Computed values

Formula & Symmetry & Case & Theory & Calculated band gap [eV] \\
\hline
ZrCu$_2$Te$_3$ & C2/m, monoclinic & - & HSE12s & 0.40 \\
Mn$_3$Sb & - & (111)-oriented film, thickness of about 9 Å, with substitution of the outermost Mn by Rh & DFT (r2SCAN) & 0.00 \\
PtTa$_5$ & C2/m, monoclinic & (1 0 0)-oriented surface, 9.6-Å-thick slab & r²SCAN+SOC & 0.00 \\
CdAg$_2$SiSTe$_3$ & P1, triclinic & - & hybrid DFT (HSE06) & 1.01 \\